Calculated properties

We ran r2SCAN meta-GGA on the (001) face of KCu<sub>9</sub>Si<sub>4</sub> (I4/mcm, #140) and found that its H adsorption energy (r2SCAN) is -0.38 eV, its O adsorption energy (r2SCAN) is -0.41 eV and its r2SCAN-calculated ΔΔE_ads(H − O) is 0.03 eV.

We ran HSE06 with spin-orbit coupling where it matters, at 300 K on Ti<sub>2</sub>SnO<sub>6</sub> (P4<sub>2</sub>/mnm, #136) and found that its electron density-of-states effective mass (HSE06) is 1.30 m_0.

When RaRu2Ge2 (Fddd) is calculated with r2SCAN meta-GGA, the volume is 22.2 Å^3/atom.

When Hf8O15 (P1) (no spin) is calculated with r2SCAN meta-GGA, the volume is 12.0 Å^3/atom.